Calculations on Rh8Co (I4/mmm) with PBEsol (remark: not the ground state) yield a lowest zone-centre optic mode frequency (negative when imaginary) of 142.7 cm-1.
Calculations on the (11-20) surface of RhPt2Ga2 (P-3m1) (8.2 Å film) with LDA yield a workfunction of 5.18 eV.
Calculations on CaGa2SiN4 (I-42m) with PBEsol yield an atomic volume of 11.6 A^3/atom.
Calculations on In5Ga3Se5S3 (P3m1) with rVV10 yield a bulk modulus K of 30 GPa.